In6N2P2SbAs (P1) by hybrid DFT (HSE06) => electronic density of states near the Fermi level (within about 0.4 eV) 0.037 states/eV per atom
ordered Hf0.75Zr0.25VGe (I4mm) by vdW-DF2 => electronic density of states near the Fermi level (within about 0.4 eV) 0.532 states/eV per atom, ΔH_mix relative to HfVGe (P4/nmm) and ZrVGe (P4/nmm) 0.499 meV/atom